DFT results

TaNi₇As₂ [I4/mmm]
functional: HSE06 hybrid DFT
remark: doubtful: it includes the strain energy of another functional's geometry
formation energy from the elements: -0.23 eV atom⁻¹

Cs3AgO [P63/mmc]
functional: DFT (PBEsol)
ε(0): 11.5

TaIrSi [Pnma], neutral iridium vacancy, 24 atoms per supercell
functional: r2SCAN meta-GGA
mean radial displacement of the defect's first coordination shell (positive outward): -0.140 Å
largest atomic shift in the host crystal: 0.161 Å

SrMn₂Sb₂ [P-3m1], germanium substituting for antimony, on 1 of 12 sublattice sites
functional: TM
remark: doubtful: it includes the strain energy of another functional's geometry
substitution energy: 0.49 eV